First-principles data

Task: estimate the DFT-HSE06 result for the Zn2NiPt6 (010) surface (space group Fmmm) (slab thickness = 11.2 Å).
Answer: magnetization M 0.21 μ_B/atom

Q: What does DFT-HSE06 give for hexagonal InNi3?
A: The magnetization M is 0.40 μ_B/atom.